Simulation summary

Task: estimate the r²SCAN result for Nb₂S₃ (space group #11).
Answer: volume 18 Å³ per atom

Q: What does r²SCAN give for Ca₅ZnO₆ (space group #12)?
A: The density is 3.83 g/cm³, the energy above competing phases is 58 meV/atom and the cohesive energy is 5.31 eV/atom.

Task: estimate the r²SCAN result for HfMnNi6 (space group P63/mmc).
Answer: shear modulus 86 GPa and Young's modulus 222 GPa

Task: estimate the GGA-PBEsol result for HfVGa (space group #139).
Answer: mean surface energy of the equilibrium shape 2.19 J/m², share of the equilibrium shape on its main form of face 19 %, flatness of the equilibrium shape 1.08, elongation of the equilibrium shape 1, sphericity of the equilibrium shape 0.95 and formation energy of a 5 nm particle -0.090 eV per atom